compound  functional  remark  D_0 [eV]
gas-phase dissociation SnMe3(OAc) → SnMe3 + OAc  B2GP-PLYP-D3(BJ)//ωB97X-D3(BJ)  not checked against measurements  4.15